Simulation summary

We ran SG4 on Si substituting for In (site 3 of 7) in In7NP6 [Cm] (1 in 21) (remark: doubtful: it includes the strain energy of another functional's geometry) and found that its substitution energy E$_{sub}$ is 0.28 eV.